First-principles data

W2Mo2Si7Ge (I4mm); GGA-PBEsol; electronic DOS in a window of about ±0.4 eV centered on the Fermi energy 0.139 states/eV per atom